Simulation summary

Formula	Symmetry	Theory	Hole mass (harmonic mean over directions) [m_e]
SrLi4Se2Cl2	P4/mmm	r²SCAN	1.115